DFT results

Compound & Space group & System & Theory & Average volume per atom [Å³/atom] \\
\hline
AlBAs$_2$ & P$\bar{4}$m2 & (001) in-plane biaxial strain of +1% & PBEsol & 18 \\